crystal; case; method; remark; result
gaseous Mo(EtCp)H2; name: (ethylcyclopentadienyl)dihydridomolybdenum; PBE0-D3(BJ)//ωB97X-D3(BJ); "not checked against measurements; a ground state's spin is unsure"; "adiabatic electron affinity (AEA) 1.01 eV; E(neutral) − E(anion) at the anion's equilibrium geometry 1.20 eV"
amorphous-phase AlN; reaction Al-N + HCl → Al-Cl + H-N of one molecule with one Al-N bond, at one 1.86 Å bond picked for a low transition state and for a low product, with the attacked Al bonded to 4 N, and the leaving N to 4 Al at angles of 86°, 107° and 162° to the bond; r²SCAN+rVV10; "this method missed its lab check on reaction energies; a learned potential made the glass; other bonds change too; the search is unsure in glasses with a metal; the molecule falls apart with no barrier; the attacked bond doesn't fully break"; "Gibbs free energy of reaction at 25 °C with each gas at 1 bar -0.14 eV; Gibbs free energy of reaction at 400 °C with each gas at 1 bar 0.48 eV; Gibbs free energy of reaction at 900 °C with each gas at 1 bar 1.28 eV"
amorphous TiO2 with 4.1 OH per nm²; "reaction O-H* + MoO2Cl2 → O-MoO2Cl* + HCl at a full inhibitor layer of (dimethylamino)trimethylsilane (bound by SiMe3(NMe2) + H* → SiC3H9* + C2H7N; 3.4 per nm²), less one molecule per cell,, 1.46 nm² cell"; HSE06-D3(BJ)//r²SCAN+rVV10; "not checked against measurements; one patch of a glass that a learned potential made"; "ΔETS (vs. separated reactants) -0.29 eV; activation barrier from the adsorbed state 0.67 eV; transition-state energy difference between the inhibited and uninhibited surfaces (inhibited − uninhibited, each at its best site) 0.77 eV; ΔE_rxn (separated reactants → adsorbed products) -0.73 eV; reaction energy between isolated reactants and isolated products -0.51 eV"
the reaction CH2NCH2* → CH2NCH* + H* on Cu(111); -; rev-vdW-DF2; this method missed its lab check; activation barrier relative to the adsorbed reactant 1.24 eV
hydrogen interstitial close to the amorphous HfO2/amorphous InGaZnO4 interface; 5.4 Å from interface 2 in a-InGaZnO4, bonded to 1 O for q = +1 and to 1 O for q = -1; TASK; "one site in one model; a metastable level in HSE06; the H stays a proton, with its electrons on the stack's own atoms; the same calculation in HSE06 missed its lab check"; defect level (0/-1) above EV of a-InGaZnO4 1.40 eV
HfO2 with the monoclinic P21/c structure and dual cation substitution by Al (6.25%) and Ta (6.25%); Hf28Al2Ta2O64 SQS supercell, one configuration, matched to the polar phase's (001) plane at +2% biaxial strain, own lowest-energy orientation; r²SCAN+rVV10; not checked against measurements; "pseudocubic short-axis length 5.076 Å; bpc (apc ≤ bpc ≤ cpc) 5.079 Å; length of the longest pseudocubic cell edge 5.338 Å"
clean (001) surface of C54-TiSi2; "reaction Hf(NMe2)4 → Hf(NMe2)3* + NMe2* (Hf(NMe2)4 = tetrakis(dimethylamido)hafnium) at a full inhibitor layer of 3-hexyne (bound by hexyne → C6H9* + H*; 2.6 per nm²), 1.57 nm² periodic slab, gas held at 10 Pa"; transition-state theory on rev-vdW-DF2//r²SCAN+rVV10; "not checked against measurements; the product can fall back, so it assumes a further step that takes 1 s; the slab has a lower form; with estimated vibrations"; "log10 of net reaction events per site per second at 150 °C, disregarding competing reactions -39.4; log10 of net reaction events per site per second at 250 °C, disregarding competing reactions -35.5; log10 of net reaction events per site per second at 350 °C, disregarding competing reactions -32.8"
a 4-atom Rh cluster on monolayer MoS2; lowest form found, unreacted with the surface; PBEsol; "the same calculation in r2SCAN+rVV10 missed its lab check; rests on an intact structure that is metastable against reacting with the surface"; E_detach (one atom to an isolated adatom) 0.94 eV
antiparallel bilayer of WSe2 in AbA CbC stacking; sites labeled bottom to top, uppercase for anions and lowercase for cations; LDA; not checked against measurements; "VB edge position relative to E_vac on the upper side -5.314 eV; CBM vs. vacuum (top surface) -3.894 eV"
H2O adsorbed on the Mo (110) facet; -; rev-vdW-DF2; this method missed its lab check on binding energies; "ΔG of adsorption at 200 °C and a pressure of 10 Pa, harmonic adsorbate model 0.38 eV; ΔG of adsorption at 300 °C and a pressure of 10 Pa, harmonic adsorbate model 0.59 eV; ΔG of adsorption at 400 °C and a pressure of 10 Pa, harmonic adsorbate model 0.80 eV"
Ru(0001) (clean surface); "reaction Ru(EtCp)(NC4H4) → C11H12NRu* + H* (by C-H scission; Ru(EtCp)(NC4H4) = (ethylcyclopentadienyl)(pyrrolyl)ruthenium), supercell area of 1.01 nm²"; RPBE//r²SCAN+rVV10; not checked against measurements; ΔE_rxn (separated reactants → adsorbed products) -0.75 eV
bare m-HfO2(001) surface; ordered monolayer of the phosphonic acid C18H39O3P (R-PO(OH)2 → RPO3H* + H*, R = octadecyl, H* on a surface anion); optB88-vdW on rev-vdW-DF2 geometries; "not checked against measurements; a small difference, which magnifies errors; at one density or more, protons moved, so the layer isn't quite the equation's product; at one density or more, includes a rearrangement of the surface"; incremental reaction energy per added molecule (2.53 → 3.79 nm⁻², negative if exothermic) -5.3 eV